First-principles data

## NpSO$_5$, 2D slab, biaxial strain ε$_∥$ = +1.2%
PBEsol results
remark: doubtful
E$_{vac}$ − E$_F$: 6.37 eV

## delafossite PdCoO2 (space group R-3m), -1% uniaxial strain along [0001]
r²SCAN results
density of states within about 0.2 eV of the Fermi energy: 0.118 states/eV per atom
strain energy per atom: 1.683 meV atom⁻¹
σ (uniaxial, tension positive): -5.268 GPa

## LuScSb (space group I4/mmm)
PBEsol results
lowest optical-branch frequency at the BZ center (negative for an imaginary mode): 66.67 cm^-1

## AgAuZnSiS$_4$ (space group I$\bar{4}$)
PBEsol results
remark: doubtful
directional harmonic mean hole mass ⟨1/m$_h$*⟩⁻¹: 0.351 m_e

## Rh$_3$Ag$_2$Cu$_2$ (space group I4mm)
vdW-DF3-opt2 results
computed energy band gap: 0.00 eV

## CaSF (space group C2/m)
AFQMC results
cohesive energy of the solid: 4.648 eV atom⁻¹

## ScNi$_5$ (space group P6/mmm), +6.75% shear deformation between [1$\bar{1}$00] and [11$\bar{2}$0]
PBEsol results
density of states within about 0.2 eV of the Fermi energy: 1.062 states/eV per atom
spin polarization near the Fermi level: -16.60 %
maximum site-projected spin moment: 0.303 μB
strain energy per atom: 14.31 meV atom⁻¹
shear stress component: 5.438 GPa

## Cd$_6$S$_5$Se (space group R3m), at a pressure of 2 GPa
AM05 results
computed energy band gap: 0.81 eV

## Ir$_3$Au (space group R$\bar{3}$m)
PBEsol results
average volume per atom: 14.8 Å3/atom

## ScRhCoSi$_2$ (space group I$\bar{4}$m2)
PBEsol results
remark: doubtful: it relaxed to a cell whose proportions differ from the given one's by over 8%
computed energy band gap: 0.00 eV

## BaCaPt (space group P4/nmm)
PET-MAD-S 1.6 (machine-learned potential) results
lowest optical-branch frequency at the BZ center (negative for an imaginary mode): 46.20 cm^-1

## Xe (space group P6$_3$/mmc), at a pressure of 1.5 GPa
BEEF-vdW results
bulk elastic modulus: 9 GPa
measured: Xe (fcc, Fm-3m) at ambient pressure: bulk modulus 3.6 GPa (low temperature)

## Sr$_3$Cd$_4$Si$_2$ (space group C2/m)
PET-MAD-S 1.6 (machine-learned potential) results
G$_{Hill}$: 25.05 GPa
VRH Young's modulus: 62.18 GPa
ν$_{VRH}$: 0.241
polycrystalline longitudinal sound velocity: 3.774 km s⁻¹
transverse acoustic velocity v$_T$ in polycrystalline form: 2.204 km s⁻¹
Debye temperature (elastic): 241.1 K

## Mn7Ru (space group I4/mmm), on the lattice of V7Ru
r²SCAN results
density of states within about 0.2 eV of the Fermi energy: 1.328 states/eV per atom
spin polarization near the Fermi level: -15.54 %
maximum site-projected spin moment: 3.701 μB

## ZrNi$_2$In$_5$ (space group I4/mmm), +1.5% equibiaxial strain in (001)
AM05 results
density of states within about 0.2 eV of the Fermi energy: 0.382 states/eV per atom
strain energy per atom: 4.507 meV atom⁻¹
average in-plane stress (σ$_{xx}$ + σ$_{yy}$)/2 (tensile > 0): 2.297 GPa

## CsTaI6 (space group C2/m)
r²SCAN results
average electron effective mass: 1.14 m_e